Relaxed structures from a DFT study of Ti(N(CH3)2)2Cl2 adsorbed on Al-terminated Al3Ti(110) precovered with 17.1 H per nm²

They can include metastable forms and reference structures, such as a clean host or a free molecule. Learned potentials proposed many of the starting structures, and made any amorphous part.

A slab (Al66C4Cl2H36N2Ti19), relaxed in rev-vdW-DF2 with the first 48 atoms held:
129
Lattice="10.842 0 0 -2.7105 12.9145 0 0 0 30" pbc="T T F"
Al 1.355 2.152 6
Al 4.066 2.152 6
Al 6.776 2.152 6
Al 9.487 2.152 6
Al -1.355 6.457 6
Al 1.355 6.457 6
Al 4.066 6.457 6
Al 6.776 6.457 6
Al -1.355 10.762 6
Al 1.355 10.762 6
Al 4.066 10.762 6
Al 6.776 10.762 6
Al 0 0 7.355
Ti 2.711 0 7.355
Al 5.421 0 7.355
Ti 8.132 0 7.355
Ti 0 4.305 7.355
Al 2.71 4.305 7.355
Ti 5.421 4.305 7.355
Al 8.132 4.305 7.355
Al 0 8.61 7.355
Ti 2.711 8.61 7.355
Al 5.421 8.61 7.355
Ti 8.131 8.61 7.355
Al 1.355 2.152 8.71
Al 4.066 2.152 8.71
Al 6.776 2.152 8.71
Al 9.487 2.152 8.71
Al -1.355 6.457 8.71
Al 1.355 6.457 8.71
Al 4.066 6.457 8.71
Al 6.776 6.457 8.71
Al -1.355 10.762 8.71
Al 1.355 10.762 8.71
Al 4.066 10.762 8.71
Al 6.776 10.762 8.71
Ti 0 0 10.066
Al 2.711 0 10.066
Ti 5.421 0 10.066
Al 8.132 0 10.066
Al 0 4.305 10.066
Ti 2.71 4.305 10.066
Al 5.421 4.305 10.066
Ti 8.132 4.305 10.066
Ti 0 8.61 10.066
Al 2.711 8.61 10.066
Ti 5.421 8.61 10.066
Al 8.131 8.61 10.066
Al 1.33 2.137 11.421
Al 6.727 2.13 11.376
Al 4.021 2.167 11.42
Al 9.434 2.169 11.392
Al 4.065 6.479 11.409
Al 9.475 6.47 11.421
Al 4.056 10.737 11.449
Al -1.377 10.77 11.418
Al 1.346 6.418 11.45
Al 6.779 6.44 11.454
Al 1.34 10.77 11.453
Al 6.765 10.78 11.459
Al 5.381 0.129 12.716
Al 2.685 4.219 12.68
Al 5.39 8.589 12.7
Al -0.087 8.651 12.661
Al -0.044 0.228 12.8
Al 8.114 4.138 12.785
Ti 5.401 4.348 12.76
Ti 2.622 8.599 12.814
Ti 8.08 8.621 12.76
Ti 2.687 -0.001 12.88
Ti 8.086 0.002 12.891
Ti -0.003 4.288 12.855
H 3.935 4.851 13.87
H 9.399 5.004 13.851
H 1.204 8.071 13.941
H -1.475 12.241 13.902
H 3.941 12.227 13.911
Al 6.675 2.259 14.043
Al 4.109 2.157 14.161
Al 9.485 2.183 14.166
Al 1.376 2.325 14.245
Al 1.13 6.238 14.221
Al 6.543 6.408 14.151
Al 3.825 6.712 14.2
Al 9.209 6.803 14.237
Al -1.564 10.432 14.243
Al 6.621 10.578 14.208
Al 1.204 10.713 14.171
Al 3.833 10.413 14.286
H 2.592 0.953 14.398
H 7.937 1.036 14.45
H 6.166 12.226 14.404
H 5.948 4.696 14.475
H 0.651 12.309 14.453
H 0.529 4.533 14.594
H 3.166 8.625 14.575
H 8.371 8.559 14.568
H 3.007 2.916 15.2
H 5.508 1.805 15.305
H 2.485 6.093 15.32
H 7.897 6.124 15.273
H -0.256 6.864 15.298
H 5.158 6.878 15.3
H -0.161 10.218 15.288
H 5.206 10.233 15.338
H 7.992 10.993 15.341
H 2.536 11.057 15.341
H 1.002 1.867 15.848
Cl 9.212 2.476 16.426
H 3.799 0.255 16.726
H -0.575 12.523 16.813
H 1.335 4.088 16.885
C 2.926 0.11 17.392
H 0.042 5.114 17.554
Ti 0.637 1.799 17.653
C 0.891 4.46 17.832
N 2.458 1.376 17.933
H 4.326 2.367 17.887
H 0.519 12.341 18.208
H 1.672 5.066 18.329
Cl 10.454 0.005 18.547
C 3.513 2.114 18.596
N 0.464 3.351 18.662
H 3.121 3.042 19.031
H 3.962 1.51 19.407
H 9.787 4.316 19.758
C -0.155 3.694 19.92
H -0.452 2.782 20.453
H 0.542 4.268 20.559

A slab (Al66C4Cl2H36N2Ti19), relaxed in rev-vdW-DF2 with the first 48 atoms held:
129
Lattice="10.842 0 0 -2.7105 12.9145 0 0 0 30" pbc="T T F"
Al 1.355 2.152 6
Al 4.066 2.152 6
Al 6.776 2.152 6
Al 9.487 2.152 6
Al -1.355 6.457 6
Al 1.355 6.457 6
Al 4.066 6.457 6
Al 6.776 6.457 6
Al -1.355 10.762 6
Al 1.355 10.762 6
Al 4.066 10.762 6
Al 6.776 10.762 6
Al 0 0 7.355
Ti 2.711 0 7.355
Al 5.421 0 7.355
Ti 8.132 0 7.355
Ti 0 4.305 7.355
Al 2.71 4.305 7.355
Ti 5.421 4.305 7.355
Al 8.132 4.305 7.355
Al 0 8.61 7.355
Ti 2.711 8.61 7.355
Al 5.421 8.61 7.355
Ti 8.131 8.61 7.355
Al 1.355 2.152 8.71
Al 4.066 2.152 8.71
Al 6.776 2.152 8.71
Al 9.487 2.152 8.71
Al -1.355 6.457 8.71
Al 1.355 6.457 8.71
Al 4.066 6.457 8.71
Al 6.776 6.457 8.71
Al -1.355 10.762 8.71
Al 1.355 10.762 8.71
Al 4.066 10.762 8.71
Al 6.776 10.762 8.71
Ti 0 0 10.066
Al 2.711 0 10.066
Ti 5.421 0 10.066
Al 8.132 0 10.066
Al 0 4.305 10.066
Ti 2.71 4.305 10.066
Al 5.421 4.305 10.066
Ti 8.132 4.305 10.066
Ti 0 8.61 10.066
Al 2.711 8.61 10.066
Ti 5.421 8.61 10.066
Al 8.131 8.61 10.066
Al 4.06 2.153 11.404
Al 9.473 2.16 11.408
Al 1.333 6.48 11.427
Al 4.051 6.468 11.379
Al 6.775 6.457 11.43
Al -1.358 10.742 11.434
Al 1.344 10.731 11.414
Al 4.072 10.738 11.413
Al 1.357 2.141 11.48
Al 6.748 2.152 11.466
Al 9.473 6.454 11.463
Al 6.791 10.788 11.454
Al 0.003 8.599 12.63
Al 5.387 0.069 12.69
Al 2.689 4.194 12.706
Al 5.398 8.556 12.679
Al -0.017 0.195 12.783
Al 8.12 4.175 12.779
Ti 5.384 4.323 12.77
Ti 2.721 8.596 12.761
Ti 8.124 8.605 12.824
Ti 0.02 4.338 12.899
Ti -0.002 12.854 12.87
Ti 5.367 12.864 12.891
H 3.972 4.891 13.842
H 1.446 5.03 13.919
Al 4.052 2.091 14.029
H 6.7 8.869 14.011
H 1.338 12.196 14.002
H 3.91 12.339 13.972
Al 9.454 2.11 14.082
Al 6.79 6.311 14.139
Al 4.126 6.669 14.201
Al -1.415 10.424 14.242
Al 1.38 10.409 14.229
Al 4.011 10.488 14.204
Al 6.731 10.774 14.184
H -1.095 12.121 14.169
H 7.867 1.119 14.347
Al 6.653 2.498 14.342
H -0.841 5.09 14.33
Al -1.383 6.727 14.254
Al 1.462 6.826 14.258
Al 1.313 2.087 14.4
H 2.766 0.817 14.475
H 0.234 3.541 14.535
H 5.386 3.771 14.495
H 6.097 12.365 14.497
H 2.386 8.572 14.555
H 8.711 8.552 14.582
H 2.835 3.039 14.751
H 5.277 1.559 15.115
H 8.102 6.063 15.275
H 2.825 6.22 15.343
H 5.524 6.915 15.286
H 0.079 7.088 15.303
H -0.005 10.177 15.343
H 5.376 10.243 15.287
H 8.053 10.998 15.329
H 2.699 10.947 15.357
H -2.18 12.773 16.295
N 1.089 1.912 16.359
Cl 7.4 2.962 16.475
H 2.266 0.141 16.59
H 8.911 0.228 16.632
Ti 9.93 2.645 16.733
C 1.248 0.512 16.81
H 2.023 3.785 16.817
H 3.056 2.346 17.071
C 2.027 2.743 17.16
Cl -0.607 4.778 17.407
C 8.92 0.29 17.739
H 1.077 0.438 17.896
H 7.866 0.242 18.072
H 6.749 12.314 18.113
N 9.555 1.521 18.176
H 1.749 2.72 18.228
C 9.616 1.711 19.607
H 10.086 2.675 19.842
H 8.601 1.702 20.049
H 10.198 0.904 20.092

A slab (Al66C4Cl2H36N2Ti19), relaxed in rev-vdW-DF2 with the first 48 atoms held:
129
Lattice="10.842 0 0 -2.7105 12.9145 0 0 0 30" pbc="T T F"
Al 1.355 2.152 6
Al 4.066 2.152 6
Al 6.776 2.152 6
Al 9.487 2.152 6
Al -1.355 6.457 6
Al 1.355 6.457 6
Al 4.066 6.457 6
Al 6.776 6.457 6
Al -1.355 10.762 6
Al 1.355 10.762 6
Al 4.066 10.762 6
Al 6.776 10.762 6
Al 0 0 7.355
Ti 2.711 0 7.355
Al 5.421 0 7.355
Ti 8.132 0 7.355
Ti 0 4.305 7.355
Al 2.71 4.305 7.355
Ti 5.421 4.305 7.355
Al 8.132 4.305 7.355
Al 0 8.61 7.355
Ti 2.711 8.61 7.355
Al 5.421 8.61 7.355
Ti 8.131 8.61 7.355
Al 1.355 2.152 8.71
Al 4.066 2.152 8.71
Al 6.776 2.152 8.71
Al 9.487 2.152 8.71
Al -1.355 6.457 8.71
Al 1.355 6.457 8.71
Al 4.066 6.457 8.71
Al 6.776 6.457 8.71
Al -1.355 10.762 8.71
Al 1.355 10.762 8.71
Al 4.066 10.762 8.71
Al 6.776 10.762 8.71
Ti 0 0 10.066
Al 2.711 0 10.066
Ti 5.421 0 10.066
Al 8.132 0 10.066
Al 0 4.305 10.066
Ti 2.71 4.305 10.066
Al 5.421 4.305 10.066
Ti 8.132 4.305 10.066
Ti 0 8.61 10.066
Al 2.711 8.61 10.066
Ti 5.421 8.61 10.066
Al 8.131 8.61 10.066
Al 1.327 2.144 11.412
Al 4.035 2.143 11.421
Al 6.725 2.146 11.376
Al 9.47 2.144 11.406
Al 1.363 6.42 11.444
Al 6.794 6.407 11.45
Al -1.352 6.469 11.441
Al 4.083 6.472 11.433
Al -1.407 10.796 11.43
Al 4.017 10.793 11.442
Al 1.304 10.741 11.459
Al 6.741 10.778 11.483
Al 8.087 4.089 12.724
Al 2.64 4.185 12.656
Al -0.081 8.703 12.684
Al 5.347 8.704 12.693
Al 2.639 12.869 12.689
Ti 8.068 0.021 12.819
Al 10.803 0.067 12.784
Ti 5.375 4.29 12.779
Ti -0.038 12.884 12.777
Ti -0.033 4.28 12.874
Ti 2.672 8.585 12.905
Ti 8.087 8.592 12.902
H 6.638 0.628 13.862
H 1.431 0.804 13.931
H 3.903 4.65 13.892
H 6.57 7.994 13.876
H 1.161 8.061 13.911
H 9.39 4.761 13.994
Al 3.989 1.995 14.073
Al 9.395 2.086 14.089
Al -1.332 10.761 14.129
Al 6.558 6.125 14.218
Al 1.172 6.223 14.207
Al 3.903 6.513 14.162
Al 9.32 6.565 14.169
Al 4.084 10.758 14.177
Al 1.338 11.001 14.231
Al 6.755 11.001 14.247
Al 6.63 2.428 14.34
H 2.469 9.597 14.366
H 7.861 9.584 14.367
Al 1.182 2.512 14.533
H 5.83 4.321 14.542
H 3.264 8.074 14.545
H 0.069 12.325 14.492
H 5.412 12.284 14.507
H 0.567 4.449 14.612
H 8.627 8.092 14.563
H 2.898 2.837 15.034
H 5.178 1.649 15.226
H 7.919 5.949 15.249
H 0.086 10.225 15.214
H 5.502 10.199 15.204
H 2.853 11.486 15.224
H 8.266 11.461 15.196
H 2.531 5.939 15.259
H 5.236 6.717 15.311
H -0.175 6.784 15.301
H 1.2 0.04 16.347
N 1.012 2.164 16.486
Cl 7.305 2.72 16.547
H 2.737 0.914 16.636
H 9.605 4.872 16.639
C 1.657 0.885 16.877
Ti 9.718 2.067 16.873
H 1.296 4.229 16.967
H 2.768 3.23 17.075
C 1.678 3.242 17.261
Cl 6.669 12.904 17.64
C 9.556 4.805 17.739
H 1.554 0.714 17.962
H 8.577 5.219 18.051
N 9.711 3.431 18.165
H -0.485 5.449 18.151
H 1.51 3.104 18.34
C 9.685 3.243 19.601
H 9.8 2.179 19.853
H 8.728 3.598 20.029
H -0.342 3.81 20.09

A slab (Al66C4Cl2H36N2Ti19), relaxed in rev-vdW-DF2 with the first 48 atoms held:
129
Lattice="10.842 0 0 -2.7105 12.9145 0 0 0 30" pbc="T T F"
Al 1.355 2.152 6
Al 4.066 2.152 6
Al 6.776 2.152 6
Al 9.487 2.152 6
Al -1.355 6.457 6
Al 1.355 6.457 6
Al 4.066 6.457 6
Al 6.776 6.457 6
Al -1.355 10.762 6
Al 1.355 10.762 6
Al 4.066 10.762 6
Al 6.776 10.762 6
Al 0 0 7.355
Ti 2.711 0 7.355
Al 5.421 0 7.355
Ti 8.132 0 7.355
Ti 0 4.305 7.355
Al 2.71 4.305 7.355
Ti 5.421 4.305 7.355
Al 8.132 4.305 7.355
Al 0 8.61 7.355
Ti 2.711 8.61 7.355
Al 5.421 8.61 7.355
Ti 8.131 8.61 7.355
Al 1.355 2.152 8.71
Al 4.066 2.152 8.71
Al 6.776 2.152 8.71
Al 9.487 2.152 8.71
Al -1.355 6.457 8.71
Al 1.355 6.457 8.71
Al 4.066 6.457 8.71
Al 6.776 6.457 8.71
Al -1.355 10.762 8.71
Al 1.355 10.762 8.71
Al 4.066 10.762 8.71
Al 6.776 10.762 8.71
Ti 0 0 10.066
Al 2.711 0 10.066
Ti 5.421 0 10.066
Al 8.132 0 10.066
Al 0 4.305 10.066
Ti 2.71 4.305 10.066
Al 5.421 4.305 10.066
Ti 8.132 4.305 10.066
Ti 0 8.61 10.066
Al 2.711 8.61 10.066
Ti 5.421 8.61 10.066
Al 8.131 8.61 10.066
Al 6.726 2.143 11.383
Al 1.322 2.159 11.437
Al 4.008 2.181 11.388
Al 9.447 2.175 11.382
Al 1.346 6.427 11.43
Al 4.053 6.466 11.404
Al 9.473 6.463 11.404
Al -1.371 10.755 11.412
Al 4.034 10.753 11.415
Al 6.774 6.428 11.453
Al 1.345 10.776 11.458
Al 6.758 10.769 11.454
Al 5.317 8.634 12.617
Al -0.081 8.657 12.638
Al 10.796 0.204 12.747
Al 2.678 4.208 12.688
Al 5.378 0.207 12.801
Al 8.111 4.087 12.774
Ti 2.628 8.585 12.818
Ti 8.051 8.597 12.821
Ti -0.005 4.325 12.888
Ti 5.409 4.329 12.899
Ti -0.045 12.891 12.85
Ti 5.379 12.887 12.855
H 3.957 4.95 13.928
H 9.38 4.975 13.908
H 1.185 8.096 13.918
H 3.963 12.179 13.861
H -1.515 12.265 13.856
Al 3.922 2.122 14.04
H 6.614 8.368 14.007
Al 9.515 2.131 14.071
H 2.288 1.101 14.226
Al 6.756 2.176 14.151
Al 1.202 6.273 14.22
Al 6.648 6.472 14.181
Al 3.87 6.744 14.215
Al 9.316 6.757 14.222
Al -1.566 10.432 14.239
Al 6.631 10.712 14.168
Al 1.189 10.772 14.154
Al 3.834 10.399 14.25
H 8.08 0.938 14.382
H 5.266 3.292 14.436
H 6.037 12.288 14.442
H 6.116 4.873 14.492
H 0.545 12.345 14.488
Al 1.245 2.596 14.599
H 3.103 8.685 14.593
H 8.596 8.659 14.573
H 0.512 4.407 14.672
H 3.028 2.863 15.256
H 7.975 6.22 15.323
H -0.19 6.893 15.329
H 5.24 6.972 15.272
H -0.158 10.22 15.273
H 5.27 10.196 15.256
H 2.55 11.096 15.294
H 8.003 11.077 15.302
H 2.519 6.121 15.361
H 1.201 0.065 16.283
H 9.28 4.516 16.306
Cl 7.053 2.253 16.441
N 0.938 2.173 16.521
H 2.695 0.964 16.695
Ti 9.612 1.985 16.834
C 1.606 0.893 16.879
H 1.118 4.219 17.116
H 2.617 3.264 17.276
C 1.518 3.232 17.389
C 9.195 4.642 17.405
H 8.175 5.02 17.606
H -0.911 5.413 17.704
Cl 6.693 12.828 17.663
H 1.453 0.662 17.946
N 9.438 3.378 18.062
H 1.285 3.037 18.448
C 9.342 3.389 19.503
H 8.338 3.721 19.829
H 9.522 2.383 19.905
H -0.759 4.083 19.944

A slab (Al66C4Cl2H36N2Ti19), relaxed in rev-vdW-DF2 with the first 48 atoms held:
129
Lattice="10.842 0 0 -2.7105 12.9145 0 0 0 30" pbc="T T F"
Al 1.355 2.152 6
Al 4.066 2.152 6
Al 6.776 2.152 6
Al 9.487 2.152 6
Al -1.355 6.457 6
Al 1.355 6.457 6
Al 4.066 6.457 6
Al 6.776 6.457 6
Al -1.355 10.762 6
Al 1.355 10.762 6
Al 4.066 10.762 6
Al 6.776 10.762 6
Al 0 0 7.355
Ti 2.711 0 7.355
Al 5.421 0 7.355
Ti 8.132 0 7.355
Ti 0 4.305 7.355
Al 2.71 4.305 7.355
Ti 5.421 4.305 7.355
Al 8.132 4.305 7.355
Al 0 8.61 7.355
Ti 2.711 8.61 7.355
Al 5.421 8.61 7.355
Ti 8.131 8.61 7.355
Al 1.355 2.152 8.71
Al 4.066 2.152 8.71
Al 6.776 2.152 8.71
Al 9.487 2.152 8.71
Al -1.355 6.457 8.71
Al 1.355 6.457 8.71
Al 4.066 6.457 8.71
Al 6.776 6.457 8.71
Al -1.355 10.762 8.71
Al 1.355 10.762 8.71
Al 4.066 10.762 8.71
Al 6.776 10.762 8.71
Ti 0 0 10.066
Al 2.711 0 10.066
Ti 5.421 0 10.066
Al 8.132 0 10.066
Al 0 4.305 10.066
Ti 2.71 4.305 10.066
Al 5.421 4.305 10.066
Ti 8.132 4.305 10.066
Ti 0 8.61 10.066
Al 2.711 8.61 10.066
Ti 5.421 8.61 10.066
Al 8.131 8.61 10.066
Al 1.32 2.132 11.371
Al 9.432 2.176 11.426
Al 6.768 6.438 11.41
Al -1.358 6.469 11.43
Al 4.057 6.465 11.409
Al -1.371 10.737 11.448
Al 4.053 10.761 11.427
Al 4.036 2.175 11.455
Al 6.737 2.155 11.452
Al 1.353 6.442 11.45
Al 1.345 10.776 11.455
Al 6.767 10.773 11.455
Al 10.788 0.124 12.749
Al 5.359 0.153 12.735
Al 8.118 4.253 12.706
Al -0.039 8.605 12.681
Al 5.341 8.638 12.658
Al 2.697 4.122 12.752
Ti 5.405 4.309 12.794
Ti 2.664 8.594 12.762
Ti 8.047 8.575 12.805
Ti 2.66 0.003 12.923
Ti 0.003 4.354 12.853
Ti 5.391 12.901 12.855
H 3.896 12.288 13.848
H 3.989 4.947 13.876
H 6.628 8.076 13.928
H -1.484 12.187 13.902
Al 1.259 2.22 14.002
H 9.423 4.894 13.991
Al 9.495 2.163 14.128
Al 6.839 2.366 14.211
Al 6.639 6.24 14.209
Al 1.25 6.666 14.235
Al 3.919 6.736 14.236
Al 3.84 10.409 14.242
Al 1.183 10.614 14.182
Al 6.597 10.719 14.163
Al 4.173 2.196 14.345
Al 9.302 6.738 14.262
Al -1.611 10.383 14.277
H 7.971 0.926 14.366
H 0.818 4.999 14.377
H 2.492 1.026 14.468
H 5.563 3.731 14.508
H 0.669 12.243 14.467
H 5.966 12.284 14.464
H 8.554 8.647 14.564
H 2.932 8.693 14.552
H 5.741 1.57 15.224
H 8.274 2.83 15.238
H 2.616 6.202 15.329
H 5.275 6.875 15.319
H -0.191 6.976 15.328
H -0.235 10.219 15.314
H 5.242 10.194 15.279
H 2.559 11.049 15.276
H 7.928 11.062 15.297
H 7.965 6.122 15.359
H 3.561 2.646 15.773
H 1.661 0.197 16.539
H 4.168 0.05 16.84
Cl 1.701 8.787 17.373
C -1.145 12.643 17.538
Cl 8.76 8.994 17.617
H -2.084 12.073 17.564
N -0.007 11.777 17.805
C 1.272 12.474 17.812
H 2.097 11.773 18.006
Ti -0.096 9.94 18.138
H 1.51 0.54 18.287
H 3.994 0.343 18.592
H -0.098 7.768 19.744
N 0.025 9.864 20.009
C -0.005 8.513 20.549
H 0.154 11.884 20.562
C 0.142 10.889 21.023
H 0.924 8.29 21.106
H -0.866 8.38 21.23
H 1.071 10.761 21.611
H -0.707 10.841 21.731

A slab (Al66C4Cl2H36N2Ti19), relaxed in rev-vdW-DF2 with the first 48 atoms held:
129
Lattice="10.842 0 0 -2.7105 12.9145 0 0 0 30" pbc="T T F"
Al 1.355 2.152 6
Al 4.066 2.152 6
Al 6.776 2.152 6
Al 9.487 2.152 6
Al -1.355 6.457 6
Al 1.355 6.457 6
Al 4.066 6.457 6
Al 6.776 6.457 6
Al -1.355 10.762 6
Al 1.355 10.762 6
Al 4.066 10.762 6
Al 6.776 10.762 6
Al 0 0 7.355
Ti 2.71 0 7.355
Al 5.421 0 7.355
Ti 8.132 0 7.355
Ti 0 4.305 7.355
Al 2.71 4.305 7.355
Ti 5.421 4.305 7.355
Al 8.132 4.305 7.355
Al 0 8.61 7.355
Ti 2.71 8.61 7.355
Al 5.421 8.61 7.355
Ti 8.132 8.61 7.355
Al 1.355 2.152 8.71
Al 4.066 2.152 8.71
Al 6.776 2.152 8.71
Al 9.487 2.152 8.71
Al -1.355 6.457 8.71
Al 1.355 6.457 8.71
Al 4.066 6.457 8.71
Al 6.776 6.457 8.71
Al -1.355 10.762 8.71
Al 1.355 10.762 8.71
Al 4.066 10.762 8.71
Al 6.776 10.762 8.71
Ti 0 0 10.066
Al 2.71 0 10.066
Ti 5.421 0 10.066
Al 8.132 0 10.066
Al 0 4.305 10.066
Ti 2.71 4.305 10.066
Al 5.421 4.305 10.066
Ti 8.132 4.305 10.066
Ti 0 8.61 10.066
Al 2.71 8.61 10.066
Ti 5.421 8.61 10.066
Al 8.132 8.61 10.066
Al 1.318 2.139 11.433
Al 4.028 2.175 11.418
Al 9.429 2.185 11.434
Al 1.345 6.446 11.448
Al 6.767 6.432 11.415
Al 4.061 6.47 11.407
Al 9.478 6.468 11.424
Al -1.375 10.729 11.449
Al 1.34 10.757 11.449
Al 4.053 10.756 11.425
Al 6.728 2.149 11.464
Al 6.765 10.781 11.47
Al 5.334 0.08 12.705
Al 2.697 4.186 12.693
Al 8.123 4.249 12.694
Al -0.046 8.595 12.685
Al 5.341 8.65 12.668
Al 10.766 0.129 12.772
Ti 5.41 4.313 12.807
Ti 0.008 4.354 12.85
Ti 2.661 8.585 12.766
Ti 8.041 8.569 12.802
Ti 8.069 0.003 12.896
Ti -0.062 12.889 12.903
H 3.866 12.224 13.832
H 3.952 4.894 13.874
H 6.625 8.045 13.918
H -1.513 12.171 13.869
H 9.426 4.896 13.978
Al 9.501 2.19 14.138
Al 4.076 2.102 14.156
Al 1.351 2.295 14.154
Al 6.751 2.417 14.248
Al 6.622 6.222 14.217
Al 1.232 6.613 14.22
Al 3.908 6.716 14.228
Al 9.3 6.725 14.248
Al 1.168 10.591 14.176
Al 6.569 10.756 14.17
Al -1.632 10.369 14.278
Al 3.816 10.372 14.27
H 7.737 0.929 14.4
H 0.86 4.909 14.39
H 2.441 0.855 14.46
H 0.629 12.207 14.451
H 5.913 12.316 14.52
H 5.771 4 14.57
H 8.532 8.649 14.564
H 2.93 8.664 14.561
H 2.86 2.805 15.214
H 8.233 2.843 15.233
H 5.455 1.698 15.265
H 7.949 6.096 15.349
H 2.608 6.172 15.324
H 5.259 6.861 15.323
H -0.198 6.95 15.328
H -0.265 10.208 15.322
H 5.22 10.198 15.298
H 2.526 11.025 15.293
H 7.91 11.065 15.294
H 1.475 0.158 16.567
H 3.997 0.041 16.794
Cl 1.628 8.788 17.395
Cl 8.675 8.942 17.599
H -2.224 12.021 17.62
C -1.294 12.605 17.57
N -0.137 11.758 17.808
C 1.13 12.474 17.778
H 1.971 11.79 17.957
Ti -0.197 9.915 18.13
H 1.366 0.502 18.32
H 3.859 0.351 18.552
H -0.183 7.739 19.733
N -0.096 9.837 20.002
C -0.113 8.485 20.54
H -0.003 11.857 20.559
C -0.008 10.861 21.019
H 0.812 8.276 21.109
H -0.981 8.338 21.21
H 0.914 10.745 21.62
H -0.867 10.801 21.715

A slab (Al66H24Ti18), relaxed in rev-vdW-DF2 with the first 48 atoms held:
108
Lattice="10.842 0 0 -2.7105 12.9145 0 0 0 30" pbc="T T F"
Al 1.355 2.152 6
Al 4.066 2.152 6
Al 6.776 2.152 6
Al 9.487 2.152 6
Al -1.355 6.457 6
Al 1.355 6.457 6
Al 4.066 6.457 6
Al 6.776 6.457 6
Al -1.355 10.762 6
Al 1.355 10.762 6
Al 4.066 10.762 6
Al 6.776 10.762 6
Al 0 0 7.355
Ti 2.711 0 7.355
Al 5.421 0 7.355
Ti 8.132 0 7.355
Ti 0 4.305 7.355
Al 2.71 4.305 7.355
Ti 5.421 4.305 7.355
Al 8.132 4.305 7.355
Al 0 8.61 7.355
Ti 2.711 8.61 7.355
Al 5.421 8.61 7.355
Ti 8.131 8.61 7.355
Al 1.355 2.152 8.71
Al 4.066 2.152 8.71
Al 6.776 2.152 8.71
Al 9.487 2.152 8.71
Al -1.355 6.457 8.71
Al 1.355 6.457 8.71
Al 4.066 6.457 8.71
Al 6.776 6.457 8.71
Al -1.355 10.762 8.71
Al 1.355 10.762 8.71
Al 4.066 10.762 8.71
Al 6.776 10.762 8.71
Ti 0 0 10.066
Al 2.711 0 10.066
Ti 5.421 0 10.066
Al 8.132 0 10.066
Al 0 4.305 10.066
Ti 2.71 4.305 10.066
Al 5.421 4.305 10.066
Ti 8.132 4.305 10.066
Ti 0 8.61 10.066
Al 2.711 8.61 10.066
Ti 5.421 8.61 10.066
Al 8.131 8.61 10.066
Al 1.364 2.146 11.41
Al 4.057 2.151 11.409
Al 6.757 2.16 11.415
Al 9.477 2.169 11.368
Al 1.333 6.485 11.427
Al 4.042 6.46 11.388
Al 6.764 6.46 11.426
Al -1.356 10.733 11.422
Al 1.349 10.733 11.403
Al 4.067 10.742 11.417
Al 9.469 6.455 11.461
Al 6.785 10.79 11.472
Al -0.007 8.605 12.631
Al 5.398 0.134 12.702
Al 2.681 4.156 12.708
Al 5.388 8.564 12.676
Al -0.024 0.186 12.822
Al 8.097 4.201 12.81
Ti 5.357 4.308 12.801
Ti 2.712 8.601 12.753
Ti 8.112 8.611 12.832
Ti 0.011 12.863 12.83
Ti 0.01 4.372 12.909
Ti 5.368 12.881 12.96
H 3.991 4.869 13.942
H 1.433 5.034 13.941
Al 9.458 2.203 13.99
H 6.685 8.831 14.025
H -1.249 12.163 14.024
H 1.31 12.17 13.974
H 3.923 12.249 13.972
Al 1.347 2.147 14.116
Al 3.989 2.101 14.15
Al 6.621 2.275 14.096
Al 6.794 6.323 14.14
Al -1.383 6.727 14.249
Al 4.112 6.654 14.191
Al 1.36 10.413 14.218
Al 3.988 10.449 14.23
Al 6.73 10.752 14.231
Al 1.451 6.833 14.257
Al -1.441 10.431 14.253
H 2.783 0.725 14.447
H -0.79 5.108 14.385
H 7.898 1.052 14.527
H 0.095 3.421 14.532
H 5.574 3.76 14.509
H 2.408 8.565 14.546
H 6.098 12.34 14.543
H 8.716 8.554 14.584
H 5.342 1.637 15.233
H 2.605 2.72 15.225
H 8.107 6.074 15.295
H 2.809 6.251 15.34
H 5.516 6.903 15.271
H 0.079 7.093 15.324
H -0.036 10.239 15.337
H 5.361 10.214 15.302
H 2.661 10.922 15.363
H 8.069 11.019 15.361
